Calculated properties

crystal & symmetry & system & functional & remark & result & measured \\
\hline
CaGe$_{2}$ & P$\bar{3}$m1 & - & DFT-PBEsol & doubtful: it includes the strain energy of another functional's geometry & heat of formation -0.51 eV per atom & - \\
Co3NiSi4 & R3 & Pt substituting for Ni, 1 in 4 & DFT (r2SCAN) & - & substitutional energy 0.64 eV & - \\
fluorite-type CoSi$_{2}$ & - & Al incorporated on the Si sublattice (Al$_\text{Si}$), 1 of 16 replaced & DFT-PBEsol & - & substitutional energy 0.36 eV & - \\
Sb$_{2}$SSeI$_{2}$ & Pmc2$_{1}$ & - & MACE-MPA-0+D3(BJ) (machine-learned potential) & - & atomic volume 31.0 Å3/atom & - \\
SnCsICl$_{2}$ & P4/mmm & - & DFT (r2SCAN) & - & ρ 3.800 g/cc; nearest-neighbor distance averaged over all atoms 3.098 Å; a 5.597 Å; length of lattice vector c 6.269 Å; mean separation ⟨d⟩ between iodine and its 2 closest neighbors 3.134 Å; mean separation ⟨d⟩ between chlorine and its 2 closest neighbors 2.799 Å & - \\
tetragonal Fe$_{2}$As & - & Ge incorporated on the As sublattice (Ge$_\text{As}$), Ge doping level: 25% & DFT-PBE & - & a 3.657 Å; length of lattice vector c 5.837 Å; avg. dopant–NN distance (9 neighbors) 2.504 Å; volumetric strain based on volume per atom 0.120 % & - \\
BiSbAs$_{2}$SeTe$_{5}$ & Cm & - & PBE+D3(BJ) & - & mean separation ⟨d⟩ between antimony and its 6 closest neighbors 3.001 Å; mean separation ⟨d⟩ between arsenic and its 6 closest neighbors 2.952 Å & - \\
(101)-oriented CuO surface & P4$_{2}$/mmc & film thickness 5.0 Å & BLYP & - & work function 5.39 eV & CuO (C2/c): work function 5.34 eV (photoelectric threshold of semiconductor, surface possibly not fully clean) \\